r²SCAN+rVV10 + transition-state theory with a kT/h prefactor run on a Si dangling bond (backed by three C) near the interface of SiO2 on 4H-SiC(11-20), 0.8 Å into the 4H-SiC from interface 1, total charge 0, reaction: Si-H + H′2 → Si-H′ + HH′ (remark: one path at one site in one model; an end point may not be fully relaxed; the same calculation in HSE06 missed its lab check) finished: order of magnitude, log10(k/s⁻¹), of the forward rate with zero-point vibrational energy correction at 125 °C = -21.1, order of magnitude, log10(k/s⁻¹), of the forward rate with zero-point vibrational energy correction at 400 °C = -7.0
RPBE + transition-state theory with a kT/h prefactor run on •Si≡Si3 defect near the HfO₂/Si(001) interface, 0.7 Å into the Si from interface 2, the lower (001) face of Si against HfO2, total charge 0, reaction: among the atoms of Si-H + HCl, a step that breaks Si-H, O-H and Hf-Cl and forms Si-Cl, Hf-Cl, Hf-H and H-H (remark: one path at one site in one model; a more direct path may be much lower; not checked against measurements) finished: order of magnitude, log10(k/s⁻¹), of the forward rate with zero-point vibrational energy correction at 125 °C = -3.1, order of magnitude, log10(k/s⁻¹), of the forward rate with zero-point vibrational energy correction at 400 °C = 3.7, log10 k_−1 (k_−1 in s⁻¹, reverse step, ZPE-corrected) at 125 °C = -5.6, log10 k_−1 (k_−1 in s⁻¹, reverse step, ZPE-corrected) at 400 °C = 2.2